Simulation summary

Crystal & Symmetry & System & Method & Remark & Calculated maximum bandgap in the neighbourhood of the Fermi energy [eV] & Calculated highest occupied to lowest unoccupied eigenvalue gap [eV] & experiment \\
\hline
WMo3Se8 & Pmm2 & - & HSE & - & 1.422 & 1.422 & - \\
Tl$_3$VSe$_4$ & I$\bar{4}$3m & P replacing Se, 25% P substitution & GGA-PBEsol & - & 0.466 & 0.000 & - \\
Sc$_2$InN$_3$ & Immm & - & optB86b-vdW & - & 1.128 & 1.128 & - \\
GeSi5 & I-4m2 & neutral Cu interstitial, 30-atom cell & GFN1-xTB (tight binding) & - & 0.371 & 0.000 & - \\
BN & Fmm2 & - & GGA-PBE & - & 3.430 & 3.430 & BN (h-BN, P63/mmc): band gap = 6.1 eV \\
cuprite (Cu$_2$O) & - & N replacing O, 25% N substitution & PBEsol+D3 & - & 0.822 & 0.000 & undoped Cu2O (cuprite, Pn-3m): band gap = 2.1 eV \\
InAlP2 & P3m1 & Pb substituting for Al, 1 in 9 & DFT-LDA & - & 0.325 & 0.000 & Al0.5In0.5P (alloy, F-43m): smallest direct gap = 2.61 eV (film, 6e+17 carriers per cm³, p-type cladding layer in laser structure, photoreflectance) \\
InGa2As3 & Cm & neutral Ga-on-In antisite, under +0.8% of biaxial strain in the (10-10) plane ({211} on the underlying cubic axes), 24-atom cell & HSE & doubtful: the step to a band edge, which was taken from another method's bands, may not hold here & 0.519 & 0.519 & - \\
Ge$_5$Si$_7$ & P3m1 & - & HSE & - & 0.932 & 0.932 & - \\
BiSbSe2Te & - & I substituting for Te in a sheet, 25% I & HSE03 & - & 0.909 & 0.000 & - \\
La$_2$Ti$_2$O$_7$ & Cmc2$_1$ & - & HSEsol & - & 4.355 & 4.355 & La2Ti2O7 (monoclinic perovskite, P21): band gap = 3.8 eV \\
W$_3$MoS$_3$Se$_5$ & P3m1 & - & GFN1-xTB (tight binding) & - & 0.911 & 0.911 & - \\
Sc3Al2N5 & I4/mmm & O substituting for N (next to 4 Al and 2 Sc), 20% O & GGA-PBEsol & - & 0.691 & 0.000 & - \\
Y2AlInN4 & R3m & neutral Al-on-In antisite, 32-atom cell & GGA-PBEsol & - & 0.904 & 0.904 & - \\
InGaS2 & Pmn21 & neutral In-on-Ga antisite, 32-atom cell & GGA-PBEsol & - & 1.289 & 1.289 & - \\
GaIn$_3$N$_4$ & P$\bar{4}$3m & - & r²SCAN & - & 0.276 & 0.276 & - \\